DFT results

[PBEsol] In5N2PAs2 (space group Cm): energy of formation = 0.01 eV/atom